First-principles data

At the GGA-PBEsol level, B4 Al0.67Sc0.33N with 8.33% P occupancy of the anion site (stress-free, one quasi-random Al32Sc16P4N44 cell, single domain) (remark: the same calculation in r2SCAN+rVV10 missed its lab check) shows a piezoelectric strain constant d33 of 14.8 pm/V, a piezoelectric strain constant d31 of -5.5 pm/V, a piezoelectric strain constant d15 of -2.9 pm/V and a d33,f with in-plane substrate clamping, along c of 9.10 pm/V.
At the HSE level, wurtzite AlN alloyed with Mg and Ge at 12.5% and 12.5% of the cation sites, respectively (stress-free, one quasi-random Al36Mg6Ge6N48 cell, single domain) (remark: the same calculation in r2SCAN+rVV10 missed its lab check) shows a piezoelectric strain constant d33 of 5.4 pm/V, a piezoelectric strain constant d31 of -2.3 pm/V, a piezoelectric strain constant d15 of -3.0 pm/V and a d33,f with in-plane substrate clamping, along c of 4.09 pm/V.
According to LDA, wurtzite AlN with Gd on 33.3% of the cation sites (stress-free, one quasi-random Al32Gd16N48 cell, single domain) (remark: the same calculation in r2SCAN+rVV10 missed its lab check) has a piezoelectric strain constant d33 of 17.1 pm/V, a piezoelectric strain constant d31 of -7.8 pm/V, a piezoelectric strain constant d15 of -7.1 pm/V and a d33,f with in-plane substrate clamping, along c of 8.71 pm/V.
At the HSE level, polar orthorhombic (Pca21) ZrO2 with Ca on 9.38% of the cation sites and compensating vacancies on 4.69% of the O sites (stress-free, one quasi-random Zr29Ca3O61 cell, single domain, axis 1 the long one and 3 along the polarization as counted from fluorite) (remark: not checked against measurements; the polar phase is strongly distorted; uncertain, as one strain is very soft; functionals disagree widely) shows a piezoelectric strain constant d33 of 14.5 pm/V.
At the HSE level, wurtzite AlN doped with 4.17% Yb on the cation sites (stress-free, one quasi-random Al46Yb2N48 cell, single domain) (remark: the same calculation in r2SCAN+rVV10 missed its lab check) shows a piezoelectric strain constant d33 of 6.2 pm/V, a piezoelectric strain constant d31 of -2.5 pm/V, a piezoelectric strain constant d15 of -2.9 pm/V and a d33,f with in-plane substrate clamping, along c of 4.56 pm/V.
At the LDA level, wurtzite-structure GaN with 12.5% cation-site occupancy by zirconium and 4.17% charge-compensating metal-site vacancies (stress-free, one quasi-random Ga40Zr6N48 cell, single domain) (remark: the same calculation in r2SCAN+rVV10 missed its lab check) shows a piezoelectric strain constant d33 of 8.7 pm/V, a piezoelectric strain constant d31 of -3.1 pm/V, a piezoelectric strain constant d15 of -3.4 pm/V and a d33,f with in-plane substrate clamping, along c of 6.31 pm/V.
According to GGA-PBEsol, Y–Ti co-doped polar o-phase ZrO2 (Pca2_1) with Y on 6.25% and Ti on 3.12% of cation sites, compensated by vacancies on 1.56% of O sites (stress-free, one quasi-random Zr29Y2TiO63 cell, single domain, axis 1 the long one and 3 along the polarization as counted from fluorite) (remark: not checked against measurements; uncertain, as one strain is very soft; functionals disagree widely) has a piezoelectric strain constant d33 of -2.1 pm/V.
According to r²SCAN, hexagonal wurtzite Al0.67Sc0.33N having Zn on 18.8% of its cation sites and compensating vacancies on 6.25% of its N sites (stress-free, one quasi-random Al23Sc16Zn9N45 cell, single domain) (remark: the same calculation in r2SCAN+rVV10 missed its lab check) has a piezoelectric strain constant d33 of 27.3 pm/V, a piezoelectric strain constant d31 of -9.3 pm/V, a piezoelectric strain constant d15 of -1.9 pm/V and a d33,f with in-plane substrate clamping, along c of 14.48 pm/V.
According to LDA, wurtzite Al0.67Sc0.33N in which Ca replaces 4.17% of the cations and O replaces 4.17% of the anions (stress-free, one quasi-random Al30Sc16Ca2N46O2 cell, single domain) (remark: the same calculation in r2SCAN+rVV10 missed its lab check) has a piezoelectric strain constant d33 of 46.4 pm/V, a piezoelectric strain constant d31 of -15.9 pm/V, a piezoelectric strain constant d15 of -2.4 pm/V and a d33,f with in-plane substrate clamping, along c of 19.85 pm/V.
According to r²SCAN+rVV10, wurtzite GaN with Mg on 16.7% of the cation sites and Ge on 16.7% of the cation sites (stress-free, one quasi-random Ga32Mg8Ge8N48 cell, single domain) (remark: this method missed its lab check) has a piezoelectric strain constant d33 of 3.4 pm/V, a piezoelectric strain constant d31 of -1.7 pm/V, a piezoelectric strain constant d15 of -3.4 pm/V and a d33,f with in-plane substrate clamping, along c of 2.52 pm/V.
According to r²SCAN, wurtzite Al0.75Sc0.25N doped with 2.08% La on the cation sites (stress-free, one quasi-random Al35Sc12LaN48 cell, single domain) (remark: the same calculation in r2SCAN+rVV10 missed its lab check) has a piezoelectric strain constant d33 of 13.7 pm/V, a piezoelectric strain constant d31 of -5.2 pm/V, a piezoelectric strain constant d15 of -3.3 pm/V and a d33,f with in-plane substrate clamping, along c of 8.55 pm/V.
According to LDA, Gd–Sc co-doped polar o-phase Hf0.5Zr0.5O2 (Pca2_1) with Gd on 3.12% and Sc on 3.12% of cation sites, compensated by vacancies on 1.56% of O sites (stress-free, one quasi-random Hf15Zr15GdScO63 cell, single domain, axis 1 the long one and 3 along the polarization as counted from fluorite) (remark: not checked against measurements) has a piezoelectric strain constant d33 of -3.1 pm/V, a piezoelectric strain constant d31 of 0.2 pm/V, a piezoelectric strain constant d32 of -3.0 pm/V, a piezoelectric strain constant d15 of -0.8 pm/V, a piezoelectric strain constant d24 of 8.5 pm/V and a d33,f with in-plane substrate clamping, along c of -4.03 pm/V.
At the r²SCAN+rVV10 level, wurtzite AlN alloyed with Be and Zr at 8.33% and 8.33% of the cation sites, respectively (stress-free, one quasi-random Al40Be4Zr4N48 cell, single domain) (remark: this method missed its lab check) shows a piezoelectric strain constant d33 of 8.7 pm/V, a piezoelectric strain constant d31 of -3.4 pm/V, a piezoelectric strain constant d15 of -2.7 pm/V and a d33,f with in-plane substrate clamping, along c of 6.10 pm/V.
At the GGA-PBEsol level, polar orthorhombic (Pca21) HfO2 with Ca on 9.38% of the cation sites and compensating vacancies on 4.69% of the O sites (stress-free, one quasi-random Hf29Ca3O61 cell, single domain, axis 1 the long one and 3 along the polarization as counted from fluorite) (remark: not checked against measurements; the polar phase is strongly distorted; a more distorted form of the stress-free polar phase is lower) shows a piezoelectric strain constant d33 of 0.0 pm/V, a piezoelectric strain constant d31 of 5.3 pm/V, a piezoelectric strain constant d32 of -4.7 pm/V, a piezoelectric strain constant d15 of 7.5 pm/V, a piezoelectric strain constant d24 of 9.9 pm/V and a d33,f with in-plane substrate clamping, along c of -0.19 pm/V.
At the LDA level, polar orthorhombic HfO2 (space group Pca2_1) with 3.12% of the cations replaced by Ca and 6.25% by Nb (stress-free, one quasi-random Hf29Nb2CaO64 cell, single domain, axis 1 the long one and 3 along the polarization as counted from fluorite) (remark: not checked against measurements) shows a piezoelectric strain constant d33 of -2.5 pm/V, a piezoelectric strain constant d31 of -1.7 pm/V, a piezoelectric strain constant d32 of -1.9 pm/V, a piezoelectric strain constant d15 of -1.5 pm/V, a piezoelectric strain constant d24 of 8.0 pm/V and a d33,f with in-plane substrate clamping, along c of -3.71 pm/V.
At the r²SCAN+rVV10 level, polar orthorhombic HfO2 (space group Pca2_1) with 6.25% of the cations replaced by Si and 6.25% by Ce (stress-free, one quasi-random Hf28Si2Ce2O64 cell, single domain, axis 1 the long one and 3 along the polarization as counted from fluorite) (remark: not checked against measurements) shows a piezoelectric strain constant d33 of -4.0 pm/V, a piezoelectric strain constant d31 of -4.1 pm/V, a piezoelectric strain constant d32 of -3.0 pm/V, a piezoelectric strain constant d15 of -4.7 pm/V, a piezoelectric strain constant d24 of 9.1 pm/V and a d33,f with in-plane substrate clamping, along c of -6.04 pm/V.
At the HSE level, O-doped wurtzite Al0.83Sc0.17N with O on 12.5% of anion sites and charge-compensating vacancies on 4.17% of cation sites (stress-free, one quasi-random Al38Sc8N42O6 cell, single domain) (remark: the same calculation in r2SCAN+rVV10 missed its lab check) shows a piezoelectric strain constant d33 of 15.2 pm/V, a piezoelectric strain constant d31 of -5.9 pm/V, a piezoelectric strain constant d15 of -2.6 pm/V and a d33,f with in-plane substrate clamping, along c of 9.32 pm/V.
According to HSE, Y-substituted polar orthorhombic HfO2 with Y on 6.25% of cation sites, having compensating vacancies on 1.56% and uncompensated vacancies on 3.12% of its O sites (stress-free, one quasi-random Hf30Y2O61 cell, single domain, axis 1 the long one and 3 along the polarization as counted from fluorite) (remark: not checked against measurements; an electronic state is unsure) has a piezoelectric strain constant d33 of -2.3 pm/V, a piezoelectric strain constant d31 of -2.8 pm/V, a piezoelectric strain constant d32 of -1.3 pm/V, a piezoelectric strain constant d15 of -2.7 pm/V, a piezoelectric strain constant d24 of 5.1 pm/V and a d33,f with in-plane substrate clamping, along c of -3.50 pm/V.
According to HSE, polar orthorhombic (Pca21) HfO2 with Y on 12.5% of the cation sites and compensating vacancies on 3.12% of the O sites (stress-free, one quasi-random Hf28Y4O62 cell, single domain, axis 1 the long one and 3 along the polarization as counted from fluorite) (remark: not checked against measurements) has a piezoelectric strain constant d33 of -0.6 pm/V, a piezoelectric strain constant d31 of 0.3 pm/V, a piezoelectric strain constant d32 of -2.4 pm/V, a piezoelectric strain constant d15 of 2.0 pm/V, a piezoelectric strain constant d24 of 7.3 pm/V and a d33,f with in-plane substrate clamping, along c of -1.30 pm/V.
At the r²SCAN+rVV10 level, La–Ce co-doped polar o-phase ZrO2 (Pca2_1) with La on 6.25% and Ce on 3.12% of cation sites, compensated by vacancies on 1.56% of O sites (stress-free, one quasi-random Zr29La2CeO63 cell, single domain, axis 1 the long one and 3 along the polarization as counted from fluorite) (remark: not checked against measurements) shows a piezoelectric strain constant d33 of -3.3 pm/V, a piezoelectric strain constant d31 of -1.2 pm/V, a piezoelectric strain constant d32 of -3.4 pm/V, a piezoelectric strain constant d15 of -2.7 pm/V, a piezoelectric strain constant d24 of 9.2 pm/V and a d33,f with in-plane substrate clamping, along c of -4.83 pm/V.
According to LDA, wurtzite-structure Zn0.67Mg0.33O with 12.5% cation-site occupancy by lanthanum and 6.25% charge-compensating metal-site vacancies (stress-free, one quasi-random Zn23Mg16La6O48 cell, single domain) (remark: the same calculation in r2SCAN+rVV10 missed its lab check) has a piezoelectric strain constant d33 of 15.5 pm/V, a piezoelectric strain constant d31 of -5.7 pm/V, a piezoelectric strain constant d15 of -10.7 pm/V and a d33,f with in-plane substrate clamping, along c of 9.78 pm/V.
According to GGA-PBEsol, polar orthorhombic (Pca21) Hf0.5Zr0.5O2 with In on 18.8% of the cation sites and compensating vacancies on 4.69% of the O sites (stress-free, one quasi-random Hf13Zr13In6O61 cell, single domain, axis 1 the long one and 3 along the polarization as counted from fluorite) (remark: not checked against measurements; the polar phase is strongly distorted; a more distorted form of the stress-free polar phase is lower) has a piezoelectric strain constant d33 of -0.6 pm/V, a piezoelectric strain constant d31 of 0.1 pm/V, a piezoelectric strain constant d32 of -2.0 pm/V, a piezoelectric strain constant d15 of -0.5 pm/V, a piezoelectric strain constant d24 of 11.0 pm/V and a d33,f with in-plane substrate clamping, along c of -1.38 pm/V.
At the r²SCAN+rVV10 level, wurtzite Al0.75Sc0.25N with In on 12.5% of the cation sites (stress-free, one quasi-random Al30Sc12In6N48 cell, single domain) (remark: this method missed its lab check) shows a piezoelectric strain constant d33 of 13.7 pm/V, a piezoelectric strain constant d31 of -5.4 pm/V, a piezoelectric strain constant d15 of -3.3 pm/V and a d33,f with in-plane substrate clamping, along c of 8.27 pm/V.
At the r²SCAN level, wurtzite AlN alloyed with Ca and Si at 16.7% and 16.7% of the cation sites, respectively (stress-free, one quasi-random Al32Ca8Si8N48 cell, single domain) (remark: the same calculation in r2SCAN+rVV10 missed its lab check; functionals disagree widely) shows a piezoelectric strain constant d33 of 4.5 pm/V and a d33,f with in-plane substrate clamping, along c of 2.93 pm/V.